CsCl-type PdIn, tin dopant on a palladium site (SnPd), 1 out of 16
functional: MS-B86bl
remark: doubtful: it includes the strain energy of another functional's geometry
substitution energy E_sub: 2.35 eV

MnAuAg (I4mm)
functional: SevenNet-l3i5 (machine-learned potential)
formation energy: 0.02 eV/atom

ordered Ga₂.₅Al₁.₅N₃As (P3m1)
functional: r²SCAN
lattice parameter a: 3.338 Å
c-axis lattice parameter: 22.33 Å

m-zirconia, molybdenum dopant on a zirconium site (MoZr), 1 out of 8
functional: HSE
remark: doubtful: it includes the strain energy of another functional's geometry
substitution energy E_sub: 5.61 eV

ordered Mg₀.₂₅Zn₀.₇₅Se₀.₇₅Te₀.₂₅(112̄0) (R3m), thickness t = 8.2 Å
functional: HISS+SOC
remark: doubtful: it includes the strain energy of another functional's geometry
surface energy γ: 0.37 J/m^2

HfIrSn, slab model of the (110) surface, roughly 9 Å in thickness, outermost Ir sites occupied by Ru
functional: GGA-PBEsol
density of states within about 0.2 eV of the Fermi energy: 0.864 states/eV per atom

TlTaSe3 (Pnma), (001) surface, 14.7 Å film
functional: r2SCAN+D3(BJ)-ATM
surface energy γ: 0.25 J/m^2

Co7PdNi2 (P3m1)
functional: EAM (force field)
G_VRH: 60.78 GPa
VRH Young's modulus: 163.7 GPa
elastic tensor component C11: 263.5 GPa
elastic tensor component C12: 154.6 GPa
elastic tensor component C13: 115.4 GPa
elastic tensor component C33: 299.6 GPa

KHBr2 (P63/mmc), neutral Br vacancy, 32-atom cell, from the pure elements
functional: WC
remark: doubtful: it includes the strain energy of another functional's geometry
defect formation energy: 3.89 eV

Ca₃NiAl₃Si₂ (P6̄2m)
functional: GGA-PBEsol
remark: doubtful
density of states within about 0.2 eV of the Fermi energy: 0.456 states/eV per atom

Co₂Cu₅(100) (C2/m), thickness t = 8.2 Å
functional: vdW-DF-cx
theoretical Eg: 0.00 eV

ScTaO4 (P2/m)
functional: r2SCAN+rVV10
theoretical maximum bandgap in the neighbourhood of the Fermi energy: 3.958 eV
theoretical electronic gap between occupied and empty levels: 3.958 eV

Y₂Cr₂CSi₂ (C2/m), neutral missing silicon atom (VSi), supercell size: 28 atoms
functional: SCAN+rVV10
density of states within about 0.4 eV of the Fermi energy: 0.569 states/eV per atom

V₆W (P1̄)
functional: r²SCAN
density of states within about 0.4 eV of the Fermi energy: 1.411 states/eV per atom

Ba₂AgZn₇ (P4̄m2), gold dopant on a zinc site (AuZn) (site 3 of 5), 1 out of 28
functional: MACE-MPA-0 (machine-learned potential)
substitution energy E_sub: -0.82 eV

AgAl₅ (P4/mmm)
functional: r2SCAN+SOC
density of states within about 0.4 eV of the Fermi energy: 0.349 states/eV per atom

CaNi4Si6 (I-42m)
functional: MACE-MPA-0 (machine-learned potential)
lowest zone-center optical phonon frequency (negative if imaginary): 87.46 1/cm

rock salt tin selenide(110) (Fm3̄m), thickness t = 8.4 Å
functional: GGA-PBEsol
theoretical Eg: 0.61 eV
experiment: bulk SnSe (B29, Pnma): band gap = 0.88 eV

HfCo4Zn8 (C2/m), neutral H interstitial, 26-atom cell
functional: HSE03
remark: doubtful: the cells may be in different spin or electronic states, so their differences needn't come from the stated change
density of states within about 0.4 eV of the Fermi energy: 0.271 states/eV per atom
spin polarization P close to the Fermi level: 12.22 %
M_tot per cell: 14.84 μB
largest local magnetic moment (spin contribution): 1.861 μB

HfPd2Sn, (110) film, about 9 Å thick
functional: rMS-RPBEl
density of states within about 0.2 eV of the Fermi energy: 0.573 states/eV per atom

RbSbS2 (P-1), N substituting for S (site 4 of 4), 1 in 16
functional: DSH
theoretical electronic gap between occupied and empty levels: 2.157 eV
M_tot per cell: 1 μB
largest local magnetic moment (spin contribution): 0.568 μB

TaV₅C₄(100) (C2/m), thickness t = 18.4 Å
functional: WC
density of states within about 0.2 eV of the Fermi energy: 0.760 states/eV per atom

CsMnCl3 (Pm-3m), neutral H interstitial, 30-atom cell, from the pure elements
functional: r²SCAN
defect formation energy: 2.06 eV

Cu₂SnP₂(101̄1) (P3̄m1), thickness t = 5.9 Å
functional: HSE
density of states within about 0.2 eV of the Fermi energy: 0.426 states/eV per atom